Calculated properties

1. orthorhombic HfAg5Sn2 in Pmm2, under biaxial strain of +1% in the (100) plane: DFT-r2SCAN cell volume per atom 19.7 Å^3/atom
2. tetragonal SnBiSbTe4 in I-4m2: DFT (LDA) cell volume per atom 33.5 Å^3/atom
3. LaAuCdCu in F-43m: DFT-PBE cell volume per atom 22.1 Å^3/atom
4. rhombohedral TiSi4C5 in R3m: SevenNet-0 (machine-learned potential) cell volume per atom 10.9 Å^3/atom